We ran GGA-PBEsol on LiRhO<sub>2</sub> (Fd-3m, No. 227) and found that its volume is 9 Å3/atom. When In<sub>3</sub>GaNSb<sub>3</sub> (Pm, No. 6) is calculated with r²SCAN, the formation enthalpy is 0.0 eV/atom.